DFT results

Compound & Symmetry & Functional & Result \\
\hline
triclinic BaZnAlI7 & P1 & DFT-HSE06 & calculated minimum direct band gap 4.14 eV; calculated Eg^SOC 3.89 eV \\
orthorhombic K2PdH3 & Immm & r2SCAN+rVV10 & ωp,max 5.36 eV; plasma frequency anisotropy ωp,max/ωp,mid 2.6 \\